First-principles data

compound	symmetry	functional	result
tetragonal GaZn2CuS4	I-4	HSE06	magnetic moment 0.00 μB/atom
monoclinic IO2F	Cc	r²SCAN	largest squared coupling factor of the longitudinal thickness mode 36.9 %; piezoelectric charge coefficient d33 along the direction of its maximum 47.0 pC/N; maximum longitudinal piezoelectric constant e33 1.36 C/m²; largest g33 over all crystal orientations 396.2 mV m/N; hydrostatic piezoelectric coefficient dh 43.4 pC/N; maximum shear-mode piezoelectric charge coefficient 74.9 pC/N